[r²SCAN] YSc2Mg2 [Cmcm]: μ_0M_s = 0.12 T, spin polarization P at the Fermi energy = -6 %